Simulation summary

Formula & Case & Theory & Remark & Thermochemical onset at 0 K [eV] \\
\hline
electron-induced heterolytic cleavage InCl(PH$_3$) → In(PH$_3$)⁺ + Cl⁻ in the gas phase & - & B2GP-PLYP-D3(BJ)//ωB97X-D3(BJ) & not checked against measurements & 6.09 \\
gas-phase dissociative electron attachment e⁻ + SnCl4(SMe2) → SnCl3(SMe2) + Cl⁻ & - & B2GP-PLYP-D3(BJ)//ωB97X-D3(BJ) & not checked against measurements & -0.17 \\
fragmentation of the vapor-phase ZrCl$_4$(py) complex on electron capture into a ZrCl$_4$⁻ ion and a pyridine molecule & py: pyridine & ωB97M-V//ωB97X-D3(BJ) & not checked against measurements & -0.70 \\
gas-phase ion-pair formation e⁻ + ScCl3(NCMe) → ScCl2(NCMe)⁺ + Cl⁻ + e⁻ & NCMe: acetonitrile & r²SCAN-D4//ωB97X-D3(BJ) & not checked against measurements & 7.46 \\